DFT results

- copper germanate [P21/c, No. 14]: r2SCAN magnetic moment 0.0 μB/atom
- Sr2MnReO6 [P21/c, No. 14]: r2SCAN magnetic moment 0.4 μB/atom [measured: saturation moment per atom 0.28 μB (double perovskite, 4.2 K, at 5 T)]
- distrontium cuprate [Immm, No. 71]: r2SCAN magnetic moment 0.0 μB/atom
- Cu4FeGe2S7 [C2, No. 5]: r2SCAN magnetic moment 0.0 μB/atom
- Y2P [P-3m1, No. 164]: r2SCAN+rVV10 magnetic moment 0.0 μB/atom
- Ba4S3 [R-3m, No. 166]: r2SCAN+rVV10 magnetic moment 0.1 μB/atom
- CuCr2O6 [P-1, No. 2]: r2SCAN magnetic moment 0.1 μB/atom
- La2Fe2O7 [Fd-3m, No. 227]: r2SCAN magnetic moment 0.0 μB/atom
- TlRuO3 [R-3, No. 148]: r2SCAN+rVV10 magnetic moment 0.0 μB/atom
- LaGdO2Br2 [P4mm, No. 99]: r2SCAN+rVV10 magnetic moment 0.0 μB/atom
- BaMn2O(PO4)2 [C2, No. 5]: r2SCAN+U magnetic moment 0.6 μB/atom
- cobalt orthoborate [Pnnm, No. 58]: r2SCAN+U magnetic moment 0.3 μB/atom
- CaVO3 [R-3c, No. 167]: r2SCAN magnetic moment 0.2 μB/atom
- CaEuBr4 [P2/m]: r2SCAN+rVV10 magnetic moment 1.2 μB/atom
- Sr6YFe(BO3)6 [R-3, No. 148]: r2SCAN+U magnetic moment 0.2 μB/atom
- CaEuI4 [P2/m, No. 10]: r2SCAN+rVV10 magnetic moment 1.2 μB/atom
- Fe2AlO4 spinel: r2SCAN magnetic moment 1.3 μB/atom
- La5Ti5O17 [Pnnm, No. 58]: r2SCAN magnetic moment 0.0 μB/atom
- MnMoSe4 [Cm, No. 8]: r2SCAN+rVV10 magnetic moment 0.0 μB/atom
- BaSr2Zn2Si2 [R-3m]: r2SCAN+rVV10 magnetic moment 0.0 μB/atom
- LaNiO2 [P4/mmm, No. 123]: r2SCAN+U magnetic moment 0.0 μB/atom
- SrCaNi [P21/m, No. 11]: r2SCAN+rVV10 magnetic moment 0.0 μB/atom
- copper(II) molybdate-III [P-1, No. 2]: r2SCAN magnetic moment 0.0 μB/atom
- SrV2(P2O7)2 [P-1, No. 2]: r2SCAN+U magnetic moment 0.2 μB/atom